| crystal | symmetry | system | theory | off-diagonal fraction κOD/κL at room temperature (phonon Boltzmann transport, MLFF) [%] | 4ph share of the total scattering rate of heat-carrying phonons at room temperature (phonon BTE with an ML potential) [%] | Λ at κ_cum/κL = 0.5 (MLP-based phonon BTE, 300 K) [nm] | 300 K lattice thermal conductivity (LTC) along a from the Peierls–Boltzmann equation using a machine-learned potential [W/m·K] | lattice contribution to the thermal conductivity along b at room temperature (Boltzmann transport, ML interatomic potential) [W/m·K] | κL along c at room temperature (MLIP-BTE) [W/m·K] | experimental value |
|---|---|---|---|---|---|---|---|---|---|---|
| ZrO2 | P21/c | temperature: 300 | Boltzmann equation in PET-MAD, on a structure that the potential relaxed and DFT didn't | 4.89 | 3.9 | 21.4 | 9.65 | 10.99 | 9.24 | thermal conductivity = 7.1 W/(m K) (monoclinic, ceramic, 298 K) |
| ZnIn2GeP4 | I-42m | temperature: 300, grain: 20 | Boltzmann equation in PET-MAD, on a structure that the potential relaxed and DFT didn't | 0.26 | 14.2 | 312.8 | 27.67 | 27.67 | 26.79 | - |
| Ga4SnO7 | Pmn21 | temperature: 300 | Boltzmann equation in PET-MAD, on a structure that the potential relaxed and DFT didn't | 7.25 | 16.1 | 38.8 | 3.78 | 3.46 | 3.62 | - |
| CuGa3As2Te2 | P-4m2 | temperature: 300 | Boltzmann equation in PET-MAD, on a structure that the potential relaxed and DFT didn't | 0.54 | 11.7 | 120.8 | 14.57 | 14.57 | 9.59 | - |